First-principles data

| compound | method | remark | result |
|---|---|---|---|
| a-Ta0.62Ge0.24Nb0.07Ti0.07O2.34 | r2SCAN with HSE06's shift | a learned potential made the glass | calculated E_Tauc 4.54 eV; refractive index at 633 nm 2.052 |
| amorphous silicon strontium aluminum oxynitride (Sr/(Si+Sr+Al) = 0.21, Al/(Si+Sr+Al) = 0.14, N/(N+O) = 0.4) | r2SCAN with HSE06's shift | a learned potential made the glass | calculated E_Tauc 4.97 eV; refractive index at 633 nm 1.742 |
| a-Ge0.22Sb0.22Te0.22Se0.34 | r2SCAN with HSE06's shift | a learned potential made the glass; this method failed a lab check: Tauc gap, between like materials | calculated E_Tauc 0.883 eV |
| LaSrZrHfOx glass (La:Sr:Zr:Hf = 40:35:17:8) | r2SCAN with HSE06's shift | a learned potential made the glass | calculated E_Tauc 4.92 eV; refractive index at 633 nm 1.989 |
| amorphous aluminum hafnium oxynitride (Hf/(Al+Hf) = 0.5, N/(N+O) = 0.18) | r2SCAN with HSE06's shift | a learned potential made the glass | calculated E_Tauc 4.37 eV; refractive index at 633 nm 2.023 |
| a-Zr0.66Al0.22Ti0.12O1.89 | r2SCAN with HSE06's shift | a learned potential made the glass | calculated E_Tauc 4.46 eV; refractive index at 633 nm 2.120 |
| amorphous Hf77Sr23 oxide | r2SCAN with HSE06's shift | a learned potential made the glass | calculated E_Tauc 5.53 eV; refractive index at 633 nm 1.983 |
| a-Nb0.71La0.29O2.21 | r2SCAN with HSE06's shift | a learned potential made the glass | calculated E_Tauc 4.33 eV; refractive index at 633 nm 2.149 |